{"formula": "isolated GaN(0001) slab of 7 cation planes built from the P6_3mc wurtzite phase", "case": "2×2 cell (35 Å²), OH⁻ on the +P face and H⁺ on the −P face, 3 each, 1 Y-for-Ga substitution(s) in the outermost cation layer at the −P surface", "xc": "r²SCAN+rVV10", "remark": "not checked against measurements", "solution energy (taking up rock-salt YN and giving off wurtzite GaN) [eV per Y]": 2.025}